Simulation summary

According to mBEEF, WCo2Ni [I4/mmm] has a theoretical bandgap of 0.00 eV.
At the r2SCAN+D3(BJ) level, a sheet of PdTaF6 [C2/m] (2 layers) shows a theoretical bandgap of 0.00 eV.
According to PBEsol+DMFT, VTa$_4$C$_4$ [I4/m] has a theoretical bandgap of 0.00 eV.
At the r2SCAN meta-GGA level, LaPdIn [P-62m] shows a theoretical bandgap of 0.00 eV.